A Zn atom (bonded to 4 O; 3.98 Å from the defect) at interstitial H (charge +1; as a hydroxyl; nearest metals Zn at 2.3 Å, Zn at 2.6 Å, Zn at 2.6 Å, Zn at 2.7 Å and Ga at 2.8 Å) in amorphous InGaZnO4 (a-InGaZnO4) was studied in HSE06 on r2SCAN geometries (remark: such values missed their lab check; a learned potential made the glass), where its quadrupole coupling C_Q of ⁶⁷Zn equals 15.9 MHz.